Simulation summary

When the V3Cr2Al2 (10-11) surface (space group R-3m) (14.3-Å-thick slab) is calculated with PBEsol (remark: doubtful), the net magnetization is 0.3 μB/atom. We ran r²SCAN on HfGaAl2 (space group I4/mmm) and found that its mean density of states in a window of roughly ±0.4 eV centred on EF is 0.282 states/eV per atom. When a neutral Ti-on-Hf antisite (Ti_Hf) in HfTi5N6 (space group P4/mmm) (48-atom supercell, referenced to the pure elements) is calculated with r2SCAN+SOC (remark: doubtful: it includes the strain energy of another functional's geometry), the E_form is -0.3 eV. We ran PET-OMAD-S (machine-learned potential) on Ag2AsSe3 (space group Imm2) and found that its atomic volume is 25 Å³ per atom. When the tetragonal Ag2CdI4 (101) surface (space group I-42m) (22.7-Å-thick slab) is calculated with TASK, the ionization potential is 6.4 eV. We ran PBEsol on the MgY2 (110) surface (space group P4/mmm) (10.3-Å-thick slab) and found that its work function φ is 3.3 eV. When a neutral In vacancy (site 1 of 4) in In4TeS3 (space group Pm) (32-atom cell) is calculated with WC, the calculated widest band gap in the vicinity of the Fermi level is 0.654 eV and the calculated ε(lowest unoccupied) − ε(highest occupied) is 0.000 eV. When a B atom occupying a C lattice site (B_C) in Hf3CSb (space group Cmcm) (1 out of 6) is calculated with r²SCAN, the mean density of states in a window of roughly ±0.4 eV centred on EF is 0.399 states/eV per atom. When the AlB2-type CrB2 (11-20) surface (5.9-Å-thick slab) is calculated with PBEsol, the γ_surf is 2.8 J/m². When the FeNb2O6 (001) surface (space group C2/m) (6.0-Å-thick slab) is calculated with r2SCAN+rVV10, the ionization potential is 3.6 eV. We ran HSE06 on the L12 PtNi3 (311) surface (6.5-Å-thick slab) (remark: doubtful) and found that its net magnetization is 0.8 μB/atom. When a two-dimensional crystal of ReSTe (space group P-1) (1 monolayer) is calculated with TASK, the electron affinity χ is 3.8 eV. When Al2TeS (space group P4/mmm) is calculated with r²SCAN, the bulk elastic modulus is 64 GPa. We ran SevenNet-l3i5 (machine-learned potential) on Pd substituting for Cu (site 1 of 2) in AgCu6In (space group P-6m2) (1 in 18) and found that its substitution energy is -0.6 eV. We ran PBEsol+DMFT on the VCrMnGe (110) surface (space group F-43m) (4.1-Å-thick slab) and found that its calculated VBM–CBM gap is 0.0 eV. We ran r²SCAN on SnSeTe (space group Pnma) and found that its atomic volume is 34 Å³ per atom.